Calculated properties

1. HfZrS2Se2 (space group Cm), +3% axial strain in the [010] direction: rev-vdW-DF2 volume 24.0 Å³/atom
2. GeSe2 (space group C222), in the SiSe2 lattice: optB88-vdW density of states within about 0.2 eV of the Fermi level 0.229 states/eV per atom, mean Fermi velocity 2.721 10⁵ m/s
3. BiGaSeO6 (space group P312): r²SCAN density 6.963 g/cm³, mean distance to the nearest neighbour 1.889 Å, lattice constant a 5.009 Å, lattice constant c 4.979 Å, mean distance from the Se site to its 6 nearest neighbours 1.809 Å
4. Ti2ZrZn (space group P4mm): PBEsol formation energy -0.11 eV/atom
5. MgCdS2 (space group I41/amd): MS2 theoretical smallest direct gap 1.971 eV
6. KLiO2 (space group P63/mmc): r²SCAN theoretical smallest direct gap 2.166 eV
7. RuAl5 (space group P-3m1): LDA density of states within about 0.2 eV of the Fermi level 0.445 states/eV per atom
8. HfSn2S6 (space group R-3), at 0.5 GPa: r2SCAN+D3(BJ) change in volume -1.773 %
9. TeS2 (space group C2): vdW-DF-cx (remark: doubtful: it relaxed to a cell whose proportions differ from the given one's by over 8%) volume 24.5 Å³/atom
10. Mg3HgS4 (space group P-43m): PET-OMAD-S (machine-learned potential) shear modulus (Hill average) 16.51 GPa, Young's modulus (Hill average) 45.17 GPa, elastic constant C11 69.32 GPa, elastic constant C12 50.69 GPa, elastic constant C44 24.23 GPa, Poisson's ratio (Hill average) 0.368
11. Fe2Co3Sn (space group P-3m1): r²SCAN net magnetic moment 1.83 μB/atom
12. Sc2PdCu (space group P4/mmm): AM05 volume 17.1 Å³/atom